Calculated properties

| Formula | Case | Functional | Remark | Result |
|---|---|---|---|---|
| OH/NH-terminated β-Si$_3$N$_4$(0001) (6.0 and 6.0 nm⁻², respectively) | one impact of a neutral 25 eV Ar atom, perpendicular incidence, aimed 0.1 Å off the highest Si atom, path 0.96 Å from O (1.2 Å above the top) and 1.84 Å from H (1.1 Å above the top), substrate at 0 K, depths from the host's highest atom, positive downward, negative above | r²SCAN molecular dynamics | one trajectory, not a mean | projectile depth at 1.2 fs -4.36 Å; projectile depth at 7.1 fs -3.71 Å; projectile depth at 13 fs -3.07 Å; projectile depth at 19.1 fs -2.46 Å; projectile depth at 20.3 fs -2.34 Å; projectile depth at 27.1 fs -1.82 Å |
| Si(100)-(2×1) with F-saturated dimers (1 F on each dimer Si) | one impact of a neutral 25 eV F atom, normal incidence, aim point 0.1 Å from the highest-lying Si, line–atom distances 0.59 Å (F, 1.5 Å above top) and 0.10 Å (Si, at top), 0 K slab, depth = distance below the highest host atom, negative when above | r²SCAN molecular dynamics | one trajectory, not a mean | projectile depth at 0.6 fs -4.28 Å; projectile depth at 4.5 fs -3.65 Å; projectile depth at 8.5 fs -3.02 Å; projectile depth at 12.8 fs -2.40 Å; projectile depth at 16.9 fs -2.00 Å; projectile depth at 18.7 fs -1.87 Å |
| low-quartz SiO$_2$(0001) with 9.7 geminal silanols per square nanometre, in which 6.3 OH per square nanometre have been exchanged for Cl | one impact of a neutral 25 eV Ar atom, perpendicular incidence, aimed 0.1 Å off the highest Si atom, path 1.97 Å from Cl (2.7 Å above the top) and 1.32 Å from H (1.7 Å above the top), substrate at 0 K, depths from the host's highest atom, positive downward, negative above | r²SCAN molecular dynamics | one trajectory, not a mean | projectile depth at 1.2 fs -5.85 Å; projectile depth at 7.1 fs -5.20 Å; projectile depth at 13 fs -4.55 Å; projectile depth at 19 fs -3.91 Å; projectile depth at 25.1 fs -3.28 Å; projectile depth at 31.4 fs -2.65 Å |
| fluorinated m-HfO$_2$($\bar{1}$11) (18.3 F/nm²) | one impact of a neutral 50 eV Ne atom, projectile launched perpendicular to the surface, aimed to miss fluorine at height 1.0 Å by 1.14 Å and hafnium at depth 0.5 Å by 1.30 Å, 0 K substrate, negative depths lie above the highest host atom | r²SCAN molecular dynamics | one trajectory, not a mean | projectile depth at 20.3 fs 0.23 Å; projectile depth at 24.2 fs 0.79 Å; projectile depth at 27.7 fs 1.23 Å; projectile depth at 57.9 fs 2.72 Å; projectile depth at 155.1 fs 1.60 Å; projectile depth at 286.7 fs 1.42 Å |
| uncovered W(100) substrate | one impact of a neutral 25 eV He atom, target at 0 K, bombarded at normal incidence, line of incidence 1.16 and 1.63 Å from two W atoms in the top surface plane, depth zero at the highest host atom, negative on the vacuum side | r²SCAN molecular dynamics | one trajectory, not a mean | projectile depth at 0.4 fs -3.32 Å; projectile depth at 2.3 fs -2.67 Å; projectile depth at 4.1 fs -2.02 Å; projectile depth at 6 fs -1.37 Å; projectile depth at 8 fs -0.73 Å; projectile depth at 10.3 fs -0.11 Å |